Simulation summary

NpFeCdO₆ (P4₂nm) by r²SCAN+U => ab-plane hole mass 7.9 m₀, mh* (∥ c) 3.9 m₀
CaC₂O₄ (C2/m) by r2SCAN => mh* (5° from c) 6.7 m₀, hole effective mass at 5° from the a* axis 34 m₀
Zr₂BeSrN₄ (Cmcm) by r2SCAN => mh* (∥ a) 0.72 m₀, mh* (∥ c) 0.73 m₀, m*h,b 2.5 m₀
BaAsS₃ (P2₁/c) by r²SCAN+rVV10 => effective mass of holes at 19° to the ab-plane normal 1.4 m₀, mh* (19° from a) 2.4 m₀, m*h,b 4.4 m₀
Rb2RuBr2F4 (P-1) by r2SCAN => [111] hole mass 3.1 m₀
orthorhombic perovskite TiBaO₃ by r2SCAN => mh* (∥ a) 1.2 m₀, mh* (∥ c) 2.5 m₀, m*h,b 2.6 m₀
C₁₆H₁₈O₄ (P2₁/c) by r²SCAN+rVV10 => mh* (∥ a) 1.6 m₀, m*h,b 3.8 m₀
PtCoLi₄O₆ (C2) by r²SCAN+U => mh* (∥ c) 2.8 m₀, m*h,b 2.9 m₀, mh* (⊥ bc plane) 3.2 m₀
Ti₂Sm₃NaSb₂O₁₄ (C2/m) by r2SCAN => m*h,b 1.1 m₀, effective mass of holes at 20° to the ab-plane normal 1.1 m₀, [101̄] hole mass 44 m₀
Bi₂Ca₂O₂S₃ (C2/m) by r2SCAN => hole effective mass at 15° from the a* axis 0.63 m₀, m*h,b 0.92 m₀, mh* (15° from c) 1.7 m₀
HfCaLi₂F₈ (I4̄) by r2SCAN => ab-plane hole mass 21 m₀, mh* (∥ c) 4.7 m₀
ThNCl (P4/nmm) by r2SCAN => ab-plane hole mass 0.80 m₀